First-principles data

[r2SCAN+rVV10] Cs2CdBr4 (P21/m): magnetic moment = 0.00 μB/atom
[r²SCAN] Hf2Zr3Si3B (P63/mcm): volume = 17.2 Å³/atom